First-principles data

NbPSe (Immm), (100) surface, 3.4 Å film | DFT (r2SCAN) | DOS near E_F (about ±0.2 eV) 0.792 states/eV per atom